DFT results

amorphous In-Ga-Zn oxide (In:Ga:Zn = 1:3:2), Zn atom (neighbours O at 1.97, 1.97, 2.01 and 2.04 Å; nearest metal Zn at 3.02 Å; 2.65 Å from the defect) at an O vacancy (charge +2; the missing O was bonded to 1 In, 1 Ga and 1 Zn; nearest metals In at 2.2 Å, Ga at 2.5 Å, Zn at 2.7 Å, Zn at 3.0 Å and Ga at 3.8 Å) by LAK on r2SCAN geometries (remark: such values missed their lab check; a learned potential made the glass; includes a lasting rearrangement of the glass; the sign means little, as η is near 1) -> C_Q (e²qQ/h) of ⁶⁷Zn -8.6 MHz, electric field gradient asymmetry parameter 0.92
low-density a-InGaZnO₄ model with ρ = 4.75 g·cm⁻³, Zn atom (bonded to 4 O; 3.00 Å from the defect) at an O vacancy holding one H (charge -1; as H on metal; the missing O was bonded to 3 In; nearest metals In at 1.6 Å, In at 1.9 Å, In at 2.1 Å, Zn at 3.0 Å and Zn at 3.3 Å) by HSE06 on r2SCAN geometries (remark: such values missed their lab check; a learned potential made the glass; it may ionize in a larger cell; metals trap two of the electrons, and in HSE06 such forms are almost never as stable as charge +1) -> C_Q (e²qQ/h) of ⁶⁷Zn 26.9 MHz